DFT results

PET-OMat-S (machine-learned potential) predicts that Li2Ba2ZrSe3S2 [C2/m, no. 12] (remark: doubtful: the cell and its end members may not have kept one structure) has a ΔE_mix vs. C2/m Li2Ba2ZrS5 and C2/m Li2Ba2ZrSe5 of 14.73 meV/atom.